First-principles data

Nb2O8RuTi [#21] by r2SCAN (remark: doubtful) -> density of states within about 0.4 eV of the Fermi level 0.097 states/eV per atom
NbS4W [#187] by GFN1-xTB (tight binding) -> density of states within about 0.4 eV of the Fermi level 0.492 states/eV per atom
BaO3Re [#166], substitutional iron on the rhenium site (Fe_{Re}), under +1.5% of biaxial strain in the (111) plane (on the ordered crystal's own axes), 25% Fe by PBE+U (remark: doubtful) -> density of states within about 0.4 eV of the Fermi level 0.365 states/eV per atom
face-centered cubic Ag by PBE (remark: doubtful) -> density of states within about 0.4 eV of the Fermi level 0.266 states/eV per atom
alpha-CTa2 [#164], neutral native tantalum interstitial (Ta_{i}), 27-atom cell by PBE -> density of states within about 0.4 eV of the Fermi level 0.323 states/eV per atom
TaMoSe4 [P-6m2], In substituting for Mo, 1 in 4 by rev-vdW-DF2 (remark: doubtful) -> density of states within about 0.4 eV of the Fermi level 0.662 states/eV per atom
Ge2Si2TaTi [#5], substitutional indium on the silicon site (In_{Si}) (10-fold site), 8.33% In by optB88-vdW -> density of states within about 0.4 eV of the Fermi level 0.322 states/eV per atom
NbSSe [#156], neutral vacancy on the sulfur sublattice (V_{S}) (site 2 of 4), 36-atom cell by PBE+D3(BJ) (remark: doubtful) -> density of states within about 0.4 eV of the Fermi level 0.679 states/eV per atom
C2TiV [#123], substitutional manganese on the titanium site (Mn_{Ti}), 1 in 8 by PBEsol -> density of states within about 0.4 eV of the Fermi level 0.427 states/eV per atom, spin polarisation near the Fermi level -0.70 %, net spin moment of the cell 1.882 μB, largest spin moment on one atom 1.657 μB
ordered Hf0.8Zr0.2C [#166], substitutional boron on the carbon site (B_{C}) (site 1 of 3), 20% B by r2SCAN -> density of states within about 0.4 eV of the Fermi level 0.162 states/eV per atom
CMo2N2Nb [#156], substitutional phosphorus on the carbon site (P_{C}), 1 in 4 by r2SCAN -> density of states within about 0.4 eV of the Fermi level 0.335 states/eV per atom
Mo3NbS7Se [#156], neutral niobium on the molybdenum site (Nb_{Mo}) (site 2 of 3), 36-atom cell by PBE (remark: doubtful) -> density of states within about 0.4 eV of the Fermi level 0.282 states/eV per atom